formula	space group	theory	largest local magnetic moment (spin contribution) [Bohr magnetons]
Hf2VS2Se4	P-3m1, No. 164	HSE06+D3(BJ)	1.316
Ba2FeIrO6	P-3m1, No. 164	r2SCAN	3.980